Formula, Method, Sn-N distance to the leaving ligand in the reactant [Å], Total Wiberg-Mayer bond order to the leaving ligand, Relaxed force constant of the bond that breaks [N/m], Bader charge on the leaving ligand in the reactant [e], Electronic dissociation energy to unrelaxed fragments [kJ/mol]
gas-phase reaction SnH(NMe2)3 → SnH(NMe2)2 + NMe2, PBE0-D3(BJ), 2.024, 0.79, 258, -0.55, 259
the gas-phase reaction SnMe3(NMe2) → SnMe3 + NMe2, PBE0-D3(BJ), 2.046, 0.78, 250, -0.58, 268